First-principles data

When S replacing O (S_O) in lithium niobite (LiNbO2) (space group R3m) (under growth conditions most conducive to the defect, on the 3a site at (0, 0, 0.42)) is calculated with r2SCAN with HSE06 band edges (remark: further charges may be stable), the defect formation energy at mid-gap is 1.61 eV.